r2SCAN gives the Mn-Ir-Ga compound MnIr3Ga2 (space group P-3m1, #164) a cell volume per atom of 13.9 Å^3/atom.
r2SCAN predicts that Al3SbO6 (space group Cmc21) has a cell volume per atom of 11.6 Å^3/atom.